Q: What does r²SCAN+D3(BJ) give for Zr4Ta4Se3S in I4mm, tetragonal?
A: The D_calc is 9.644 g cm⁻³, the mean NN distance is 2.697 Å, the length of lattice vector a is 4.966 Å, the lattice constant c is 18.96 Å and the average distance from the Zr site to its first coordination shell is 2.987 Å.

Task: estimate the LDA result for Na2CaCl4 in Cmmm.
Answer: min. optical phonon freq. at Γ (imag. as negative) 56.33 cm^-1

Q: What does HSE12s+SOC give for RhCu2Al4 in Cmmm, orthorhombic?
A: The calculated electronic band gap is 0.00 eV.

Q: What does PET-MAD-S 1.6 (machine-learned potential) give for potassium lanthanum fluoride in P4/mmm, tetragonal?
A: The V/N is 17.1 Å^3/atom.